DFT results

[DFT (PBEsol)] GeBiGaSe4 (#119): density of states within about 0.2 eV of the Fermi energy = 0.162 states/eV per atom
[AM05] TaNbN2 (#25), at 3 GPa: density of states within about 0.2 eV of the Fermi energy = 0.068 states/eV per atom